Computed values

Calculations on Mn2Zn5Ga [No. 55] with HSE06 yield a near-Fermi-level density of states (DOS, window half-width ≈ 0.4 eV) of 0.320 states/eV per atom, a near-E_F spin polarization of -32.35 % and a largest single-site spin moment (m_max) of 3.925 μ_B. With PBEsol, we obtain for a neutral Au vacancy defect (Vac_Au) (next to 6 Ag and 6 Au) in Au3Ag2 [No. 83] (periodic cell with 30 atoms) a near-Fermi-level density of states (DOS, window half-width ≈ 0.4 eV) of 0.259 states/eV per atom.